HSE06 predicts that Pb2Sr2NaB3N6 in Fmmm has a theoretical lowest direct band-gap energy E_dir of 1.727 eV and an orientationally averaged effective hole mass (harmonic average) of 0.511 m_0.
PET-MAD-S 1.6 (machine-learned potential) gives RhAl2 in Fm-3m a formation energy per atom of -0.67 eV/atom.
r2SCAN+D3(BJ) predicts that octachloronaphthalene (C10Cl8) in P2_1/c has an avg. 1NN shell distance (Cl site) of 1.714 Å.
HSE06 predicts that WV4C4O in R-3m has a theoretical electronic band gap of 0.00 eV.
MACE-MPA-0 (machine-learned potential) predicts that cesium potassium palladium selenide (CsKPdSe2) in Imm2 has a formation energy per atom of -0.89 eV/atom.
PBEsol predicts that ZrNaPO5 in C2/c (+3.6% biaxial strain in the (001) plane) has a strong optical absorption onset E_onset at 10 μm⁻¹ of 4.624 eV, a R(589 nm) of 9.877 %, a RI at 589 nm of 1.917, an extinction coefficient at 589 nm of 0.000 and a RI at 193 nm of 1.706.
PBEsol gives ZrVCu2Sn4 in P4mm a wavenumber of the lowest-lying optical phonon at the Brillouin zone centre (negative if imaginary) of 52.77 cm-1.
GW (G0W0 from HSE06) gives thallium gallium fluoride (TlGaF6) in R-3 (-1.5% biaxial strain in the (0001) plane) a theoretical lowest direct band-gap energy E_dir of 6.893 eV.